According to LAK on r2SCAN geometries, a hydroxyl's O at an O vacancy holding two H (charge +2) in amorphous 2:3:1 indium-gallium-zinc oxide (remark: such values missed their lab check; a learned potential made the glass; some sites include a lasting rearrangement of the glass) has a size of the quadrupole coupling C_Q of ¹⁷O (mean over 8 sites) of 6.16 MHz, a size of the quadrupole coupling C_Q of ¹⁷O (lowest of 8 sites) of 5.19 MHz, a size of the quadrupole coupling C_Q of ¹⁷O (highest of 8 sites) of 7.08 MHz and a scatter (1σ) of the size of the quadrupole coupling C_Q of ¹⁷O (over 8 sites) of 0.66 MHz. At the PBEsol on rescaled r2SCAN geometries level, a free-standing 0.22 nm thick (100) film of TaN (space group Fm-3m) (1 atomic layer, 300 K, current along [011]) (remark: not checked against measurements) shows a ballistic conductance per width (Fermi level shifted by -0.2 eV) of 5.33 G₀/nm, a ballistic conductance per width (Fermi level shifted by -0.1 eV) of 5.53 G₀/nm, a ballistic conductance per width (Fermi level shifted by +0.1 eV) of 5.85 G₀/nm and a ballistic conductance per width (Fermi level shifted by +0.2 eV) of 5.99 G₀/nm. According to HSE06 on r2SCAN geometries, a Ga atom (bonded to 4 O; 3.81 Å from the defect) at an O vacancy (charge 0; the missing O was bonded to 3 Ga; nearest metals Ga at 1.5 Å, Ga at 1.8 Å, Ga at 2.4 Å, Zn at 3.2 Å and Ga at 3.5 Å) in amorphous ternary oxide containing gallium and zinc in a mole ratio of 5 to 1 (remark: such values missed their lab check; a learned potential made the glass) has a quadrupole coupling C_Q of ⁷¹Ga of -20.3 MHz. According to PBEsol, Ta diffusion along the Σ5(210)[001] STGB in fcc Rh (remark: the same calculation in r2SCAN missed its lab check) has a segregation energy from its most stable site in bulk Rh (negative if bound) of -0.12 eV. According to DD-PBE0 on HSE06 geometries, a silver atom occupying a zinc lattice site neighboring an indium atom occupying a zinc lattice site (Ag<sub>Zn</sub>–In<sub>Zn</sub>) in B4 zinc monoxide (charge +1, spin 1/2, about C1 symmetry, nucleus: O with 3 Zn at 1.97 to 1.98 Å and 1 Ag at 2.19 Å, 2.19 Å from the atom with the most spin) has an isotropic ¹⁷O hyperfine coupling a of -44.2 MHz, an axial ¹⁷O hyperfine coupling b (A∥ = a + 2b) of -30.3 MHz, a quadrupole coupling eQVzz/h of ¹⁷O of -3.00 MHz and a net spin on the atom (in its Voronoi cell) of 0.180 electrons. According to r2SCAN+rVV10, a gain peak (mostly the rock of CH3 bonded to C; the higher in wavenumber of 2 such) in the infrared difference spectrum (after less before, reacting groups only, field normal to the surface, 20 cm-1 line width) of the step O-SiMe3* + [AlMe2(OiPr)]2 → O-Al2Me3(OiPr)2* + SiMe4 (earlier: SiMe3(NMe2) binds at O-H and loses NMe2 as HNMe2) on OH-terminated α-cristobalite SiO<sub>2</sub>(101) with 4.9 single Si-OH groups per nm² (cell area 1.6 nm²) (remark: such values missed their lab check in r2SCAN+rVV10; the product may have lower forms) has a harmonic wavenumber of 1154 cm-1. At the r2SCAN+rVV10 level, one N2 molecule in amorphous GeO2 (at one cell's lowest site, centred 2.89 Å from the nearest atom of the undisturbed glass, closest contact N to O 2.94 Å) (remark: not checked against measurements; a learned potential made the glass) shows a solution energy (from the free gas, negative if bound) of -0.26 eV and a zero-point correction to the solution energy of 0.03 eV. According to DD-PBE0 on HSE06 geometries, a cadmium atom occupying a silicon lattice site (Cd<sub>Si</sub>) in 4H-carborundum (4H polytype, charge +1, spin 3/2, on the hexagonal site of Si, about C3v symmetry, nucleus: Si with 4 C at 1.86 to 1.88 Å, 1.86 Å from the atom with the most spin, mean of 3 alike, the lower in isotropic coupling's size of 2 such) (remark: the isotropic part lacks core polarization) has an isotropic ²⁹Si hyperfine coupling a of 6.25 MHz and an axial ²⁹Si hyperfine coupling b (A∥ = a + 2b) of -0.27 MHz.